{"compound": "Zn5TeSe4", "space_group": "I-4m2", "method": "G0W0 from r2SCAN, with spin-orbit coupling where it matters, at 300 K", "n-type DOS effective mass md* at the G₀W₀ level [m_0]": 0.14}
{"compound": "Nd3UO6Cl3", "space_group": "P63/m", "method": "DFT-HSE06", "remark": "4f levels left out", "calculated bandgap energy [eV]": 2.98}
{"compound": "Sb2TeSe2", "space_group": "C2/m", "method": "strained cells' stresses (r2SCAN+rVV10)", "P-wave modulus (AMSET input) [GPa]": 48}
{"compound": "Hg2Ge2AsP3", "space_group": "C2", "method": "r2SCAN+rVV10", "modulus of rigidity [GPa]": 38, "E [GPa]": 97}